Crystal & Symmetry & Case & Functional & Remark & Surface energy [J/m²] \\
\hline
Lu2ZrN2 & P-3m1 & (10-13) surface & r²SCAN+rVV10 & - & 1.7 \\
AcAu$_{2}$ & P6/mmm, hexagonal & (0001) face & r²SCAN+rVV10 & - & 1.1 \\
SnSiSe4 & I-4 & (101) surface & r²SCAN+rVV10 & - & 0.5 \\
Mg$_{3}$HfSn$_{4}$I$_{18}$ & C2, monoclinic & (001) face & r²SCAN & - & 0.0 \\
Ca$_{4}$Cu$_{3}$Ga & Pmc2$_{1}$, orthorhombic & (012) face & r²SCAN & - & 0.8 \\
MoSi2-type Au$_{2}$Al & - & (110) face & PBEsol & - & 0.9 \\
B2 HfNi & - & (211) face, nonmagnetic calculation & r²SCAN & - & 1.9 \\
Ba$_{6}$Ti$_{4}$Nb$_{4}$O$_{19}$ & Amm2, orthorhombic & (100) face & r²SCAN & - & 0.5 \\
YNi$_{4}$B & P6/mmm, hexagonal & (11-22) face, nonmagnetic calculation & r²SCAN & - & 2.1 \\
EuGa$_{3}$Nb$_{12}$O$_{35}$F & P1, triclinic & (1-10) face & r²SCAN & - & 0.6 \\
ReCo$_{8}$ & I4/mmm, tetragonal & (110) face & r²SCAN & - & 2.4 \\
TbFeSi$_{2}$ & P2$_{1}$/m, monoclinic & (100) face & r²SCAN & - & 1.5 \\
CuC$_{12}$As$_{4}$N$_{12}$F$_{31}$ & P1, triclinic & (010) face & r²SCAN+rVV10 & perhaps lowered by a distortion & 0.3 \\
LiGdHg16Be2Se20 & P1 & (010) surface & r²SCAN+rVV10 & perhaps lowered by a distortion & 0.4 \\
YbSc4O6 & Cmcm & (013) surface & PBEsol & - & 1.2 \\
MgGa$_{2}$GeN$_{4}$ & Pmn2$_{1}$, orthorhombic & (010) face & r²SCAN & - & 1.8 \\